According to r²SCAN, D022 NbAl3 (I4/mmm) has a shear elastic modulus of 115 GPa and a Young's modulus of 269 GPa.
According to r2SCAN+rVV10, Fm-3m Co2FeAl(111) on P-3m1 La2O3(01-11), fit 2 has a shortest distance across the interface of 2.00 Å and a potential step due to the interface dipole of 1.81 eV.
At the r2SCAN+rVV10 with HSE06 band edges level, cubic RuTe$_2$(111)/hexagonal MoSe$_2$(0001) shows a valence band offset (RuTe$_2$ relative to MoSe$_2$) of -0.492 eV and a conduction band offset (RuTe$_2$ relative to MoSe$_2$) of -1.19 eV.
According to r2SCAN+rVV10 with HSE06 band edges, the 2D heterostructure MoSSe/HfSeS has a conduction band offset (MoSSe relative to HfSeS) of 1.06 eV.
At the r2SCAN+rVV10 with HSE06 band edges level, the 2D heterostructure WSeTe/PtTeSe (remark: unreliable, as it has next to no gap; this method failed a lab check: barrier for holes) shows a valence band offset (PtTeSe relative to WSeTe) of -0.771 eV.
According to r2SCAN+rVV10, tetragonal PbTiO$_3$(210)/tetragonal Ba$_2$PbO$_4$(001) has an ideal work of separation of 1.74 J/m2, a shortest distance across the interface of 1.85 Å and a potential step due to the interface dipole of 2.49 eV.
At the r2SCAN+rVV10 level, cubic LuS(100)/orthorhombic CaSnO$_3$(001) shows a shortest distance across the interface of 1.97 Å and a potential step due to the interface dipole of -0.964 eV.
At the r2SCAN+rVV10 with HSE06 band edges level, a cubic HoTl(110) contact to orthorhombic SrV$_2$O$_6$(101) (remark: this method failed a lab check: a barrier's change between two metals on one substrate; 4f levels left out) shows a Φ$_{Bn}$ of 0.437 eV and a Φ$_{Bp}$ of 3.77 eV.
At the r2SCAN+rVV10 with HSE06 band edges level, P-3m1 MgBe2N2(10-11) on I-42m Cu2CdGeTe4(103) shows a valence band offset (MgBe$_2$N$_2$ relative to Cu$_2$CdGeTe$_4$) of -0.682 eV and a conduction band offset (MgBe$_2$N$_2$ relative to Cu$_2$CdGeTe$_4$) of 4.22 eV.
According to r2SCAN+rVV10, tetragonal MoSi$_2$(001)/rhombohedral BaSiF$_6$(10-10) (remark: this method failed a lab check: work of separation) has an ideal work of separation of 0.313 J/m2.
According to r2SCAN+rVV10 with HSE06 band edges, trigonal Te(10-10)/cubic RbCl(100) has a valence band offset (Te relative to RbCl) of 2.77 eV and a conduction band offset (Te relative to RbCl) of -3.11 eV.
According to r2SCAN+rVV10 with HSE06 band edges, Imma MgB7(001) on P-3m1 Mg3Nb6O11(0001) has a valence band offset (MgB$_7$ relative to Mg$_3$Nb$_6$O$_{11}$) of -0.749 eV and a conduction band offset (MgB$_7$ relative to Mg$_3$Nb$_6$O$_{11}$) of 0.222 eV.
At the r2SCAN+rVV10 level, body-centered cubic W(110)/cubic GaN(110) (remark: this method failed a lab check: work of separation) shows an ideal work of separation of 3.24 J/m2.
At the r2SCAN+rVV10 level, a two-layer RhSe slab shows a perpendicular interlayer spring constant per unit area (k$_⊥$) of 75.2 GPa/nm, an interlayer shear stiffness of 40.5 GPa/nm and a van der Waals gap (nucleus to nucleus) of 2.15 Å.
At the r2SCAN+rVV10 level, cubic AgSbF$_6$(110)/cubic Si(110) shows an ideal work of separation of 1.77 J/m2, a shortest distance across the interface of 1.62 Å and a potential step due to the interface dipole of 2.26 eV.
At the r2SCAN+rVV10 level, Cmc21 WP2(010) on Fm-3m Cu(100) shows an ideal work of separation of 2.33 J/m2, a shortest distance across the interface of 2.21 Å and a contact potential difference Φ(WP$_2$) − Φ(Cu) of 0.363 eV.
At the r2SCAN+rVV10 with HSE06 band edges level, an orthorhombic NbB(001) contact to cubic CaO(100) (remark: this method failed a lab check: a barrier's change between two metals on one substrate) shows a Φ$_{Bn}$ of 1.34 eV and a Φ$_{Bp}$ of 3.97 eV.
According to r²SCAN, B2 HfCo has a bulk modulus of 152 GPa.
At the r2SCAN+rVV10 level, orthorhombic Sb$_2$Se$_3$(100)/cubic InP(110) shows an ideal work of separation of 0.343 J/m2, a shortest distance across the interface of 2.82 Å and a potential step due to the interface dipole of -0.744 eV.
According to r2SCAN with hybrid band edges, the 4H-SiC–a-Hf$_{0.8}$Ti$_{0.2}$O$_2$ interface (remark: a learned potential made the glass) has a valence band offset (4H-SiC relative to Hf$_{0.8}$Ti$_{0.2}$O$_2$) of 2.04 eV.
According to r2SCAN+rVV10, wurtzite-stannite Cu$_2$HgSiS$_4$(110)/orthorhombic AlGaN$_2$(010) [wurtzite (10-10)] has an ideal work of separation of 0.787 J/m2, a shortest distance across the interface of 1.98 Å and a potential step due to the interface dipole of 0.568 eV.
According to r2SCAN+rVV10, monolayer SnS2 on Co(0001) (remark: the sheet didn't stay whole) has an energy per unit area to separate the interface into unrelaxed slabs of 3.33 J/m2, an interfacial spacing of 1.79 Å, a work function Φ of the contact of 5.15 eV and a vacuum level change (sheet-covered minus bare surface) of 0.0877 eV.
According to r2SCAN+rVV10, PbFCl-type LaSF(001)/cubic NaCl(100), coincidence cell 2 has an ideal work of separation of 0.215 J/m2, a shortest distance across the interface of 3.09 Å and a potential step due to the interface dipole of 0.433 eV.
According to r2SCAN+rVV10, orthorhombic Pd$_7$Se$_4$(100)/monoclinic TiS$_3$(101), coincidence cell 2 (remark: this method failed a lab check: work of separation) has an ideal work of separation of 0.998 J/m2.
According to an estimate of the branch point (r2SCAN), wurtzite-derived zinc silicon nitride has a charge neutrality level (CNL) measured from the top of the valence band of 2.42 eV.
At the r2SCAN+rVV10 level, Fm-3m Cu(100) on Cmc21 Ca3Ti2O7(100), fit 2 shows a shortest distance across the interface of 2.08 Å and a potential step due to the interface dipole of 2.66 eV.
According to r2SCAN+rVV10 with HSE06 band edges, Pm-3m SrTiO3(100) on I-4 Hg2GeSe4(001) has a valence band offset (SrTiO$_3$ relative to Hg$_2$GeSe$_4$) of -1.05 eV and a conduction band offset (SrTiO$_3$ relative to Hg$_2$GeSe$_4$) of 1.17 eV.
According to r2SCAN+rVV10, the 2D heterostructure InOCl/PbI$_2$ has an interlayer binding energy per unit area of 7.75 meV/Å^2, an interlayer spacing of 3.53 Å and an interface dipole barrier of 0.00764 eV.
According to r2SCAN+rVV10, B2 YbIn(110)/cubic ZrO$_2$(110) has a shortest distance across the interface of 2.26 Å and a potential step due to the interface dipole of 1.02 eV.
At the r²SCAN level, RuO2 on GaP(110) shows an interfacial energy of -2.31 J/m2.
According to r2SCAN+rVV10, Au(111) on Nb2C(0001) (anti-CdI2 structure) has an ideal work of separation of 4.11 J/m2, a min(W$_{sep}$, 2γ_metal) of 2.45 J/m2, a contact angle θ of 0 degrees and an interfacial separation of 2.27 Å.
At the r2SCAN+rVV10 level, tetragonal Sn(110)/half-Heusler TaRuSb(110) shows a shortest distance across the interface of 2.74 Å and a potential step due to the interface dipole of 0.471 eV.